Computed values

copper hydroxyfluoride (Cu(OH)F) (P2₁/c) by r2SCAN+U+rVV10 => net magnetization 0.00 μ_B/atom